First-principles data

Ru-Rh-Ga compound RuRh4Ga5 [C2/m] by DFT-r2SCAN => theoretical density 10.61 g/cm3, energy above the convex hull of competing phases 0 meV/atom, energy of cohesion 4.91 eV per atom, density of states at the Fermi level 0.19 per eV per atom
chromium vanadium iodide CrVI6 [Fdd2] by r²SCAN+rVV10 => enthalpy of formation -0.67 eV per atom